Calculations on ZnSbSe [Pmn2<sub>1</sub>] with GGA-PBEsol (remark: without LO-TO splitting) yield a highest-frequency Γ mode without LO–TO splitting of 203 cm^-1.

With r²SCAN, we obtain for Na<sub>4</sub>H<sub>4</sub>TeS<sub>3</sub> [Cm] (remark: without LO-TO splitting) a highest-frequency Γ mode without LO–TO splitting of 4309 cm^-1.

Calculations on GaIn<sub>3</sub>SeS<sub>3</sub> [Pm] with PET-OMat-S (machine-learned potential) (remark: without LO-TO splitting) yield a highest-frequency Γ mode without LO–TO splitting of 327 cm^-1.

Calculations on MgZn2Sc2O6 [R3m] with GGA-PBEsol (remark: without LO-TO splitting) yield a highest-frequency Γ mode without LO–TO splitting of 687 cm^-1.

With HSE, we obtain for Sn2PbSi5 [P-42m] (on the lattice of Sn2GeSi5) (remark: without LO-TO splitting) a highest-frequency Γ mode without LO–TO splitting of 484 cm^-1.

Calculations on ZnAgSO<sub>4</sub>F [C2/c] (cell parameters taken from NaZnSO<sub>4</sub>F) with HSE (remark: without LO-TO splitting) yield a highest-frequency Γ mode without LO–TO splitting of 1159 cm^-1.

Calculations on BiSbS<sub>2</sub>F<sub>2</sub> [Pmn2<sub>1</sub>] with r2SCAN+D3(BJ) (remark: without LO-TO splitting) yield a highest-frequency Γ mode without LO–TO splitting of 351 cm^-1.

With GGA-PBEsol, we obtain for CsPbBiBr6 [P312] (on the lattice of CsPbBiCl6) (remark: without LO-TO splitting) a highest-frequency Γ mode without LO–TO splitting of 161 cm^-1.

With PBEsol+SOC, we obtain for Na<sub>3</sub>ClBr<sub>2</sub> [P-3m1] (remark: without LO-TO splitting) a highest-frequency Γ mode without LO–TO splitting of 213 cm^-1.

Calculations on AlGaB<sub>2</sub>P<sub>4</sub> [Pm] (ε<sub>biax</sub> = -0.8% in the (100) plane) with PBE0 (remark: without LO-TO splitting) yield a highest-frequency Γ mode without LO–TO splitting of 751 cm^-1.

Calculations on ScC<sub>3</sub>O<sub>6</sub>H<sub>3</sub> [R3m] with r²SCAN (remark: without LO-TO splitting) yield a highest-frequency Γ mode without LO–TO splitting of 3106 cm^-1.

Calculations on MnCuSe2 [P-4m2] with r2SCAN+rVV10 (remark: without LO-TO splitting) yield a highest-frequency Γ mode without LO–TO splitting of 261 cm^-1.

With PET-OMat-S (machine-learned potential), we obtain for Co2ZnSn [Fm-3m] (+0.8% biaxial strain in the (110) plane) (remark: without LO-TO splitting) a highest-frequency Γ mode without LO–TO splitting of 218 cm^-1.

Calculations on bismuth oxysulfide [P-3m1] with GGA-PBEsol (remark: without LO-TO splitting) yield a highest-frequency Γ mode without LO–TO splitting of 376 cm^-1.

Calculations on Pt<sub>2</sub>Hf<sub>3</sub>SSe<sub>9</sub> [P3m1] (ε = +1% along [1-100], all other strain components zero) with rVV10 (remark: without LO-TO splitting) yield a highest-frequency Γ mode without LO–TO splitting of 282 cm^-1.

With GGA-PBEsol, we obtain for Sc3N2 [P-3m1] (+0.5% biaxial strain in the (0001) plane) (remark: without LO-TO splitting) a highest-frequency Γ mode without LO–TO splitting of 536 cm^-1.